DFT results

a Ge dangling bond (backed by two Si and one Ge) with B in place of the Ge near the interface of SiO2 on relaxed Si0.5Ge0.5(001) (within Si0.5Ge0.5, 0.9 Å from interface no. 1) was studied in HSE06 (remark: one site in one model), where its net spin moment (charge state -1) equals 1 μB, its length of the B atom's shortest bond, to Si (charge state -1) equals 2.007 Å, its intrinsic atomic orbital (IAO) charge of the B atom (charge state -1) equals -0.76 e and its largest Hirshfeld spin of one atom, on B (charge state -1) equals 0.48 μB. Within r²SCAN on r²SCAN+rVV10 geometries, a surface Ti atom (bonded to 5 N, and to O of the adsorbate; level with the adsorbate-free surface's top heavy atom) beside the adsorbed product of the step CoCp(CO)2 → Co(C5H5)(CO)* + CO* on clean TiN(100) slab (adsorbate coverage of 0.86 per nm²) (remark: the product may have lower forms) is found to have a Bader charge of Ti (ground state) of 1.91 e and a Bader charge of Ti (with the core hole, counting its charge) of 1.54 e.